First-principles data

Q: What does HSE06 hybrid DFT give for a near-interface V_P at the Al$_2$O$_3$/InP(001) interface, In-terminated (7.9 Å into the InP from interface 2, the lower cation-terminated (001) face of InP against Al2O3, at a site bonded to 4 In) (remark: one site in one model; a metastable level; this method missed its lab check)?
A: The vertical CTL from q = +1 to q = 0 with respect to the InP VBM is 1.57 eV, the E(q = 0, geometry of q = +1) − E(q = 0, relaxed geometry) is 0.42 eV, the vertical CTL from q = 0 to q = +1 with respect to the InP VBM is 0.73 eV, the E(q = +1, geometry of q = 0) − E(q = +1, relaxed geometry) is 0.41 eV and the configuration-coordinate difference ΔQ between the +1 and 0 charge states is 7.3 amu^½ Å.